YFe₂AsN [Cmcm, orthorhombic] by DFT (r2SCAN) -> shear modulus G 73.1 GPa, E 186 GPa, Poisson's ratio 0.27, crystallographic density D_x 6.83 g/cc, bulk modulus −V(∂P/∂V) 134 GPa, universal anisotropy index A^U 0.12
C24H26N4Ni2O16 [P-1] by r2SCAN+rVV10 -> m*_DOS (electrons) 9.9 m_0, conduction band effective density of states N_c at 300 K 7.9e+20 cm⁻³, separation between the lowest conduction band and the next one of the same spin 0.09 eV, hole density-of-states effective mass 19 m_0, N_v at 300 K 2e+21 cm⁻³, energy offset ΔE to the next same-spin valence band 0.43 eV
CaBi₂O₄ [C2/m, monoclinic] by r2SCAN+rVV10 -> modulus of the bismuth nuclear quadrupole coupling e²Qq/h 562 MHz, highest Bi NQR frequency 92.9 MHz
BaSrAuP [F-43m, cubic] by r2SCAN+rVV10 -> mean Bader charge on barium atoms 1.28 e, mean Bader charge on strontium atoms 1.43 e, mean Bader charge on gold atoms -1.02 e, mean Bader charge on phosphorus atoms -1.69 e